Compound  Space group  Case  Method  Energy relative to the Pm order with 60% unlike pairs [meV/atom]
Al3Ga3In2N8  #6  Pm-type order, 43% pairs of dissimilar atoms  DFT (PBEsol)  2.795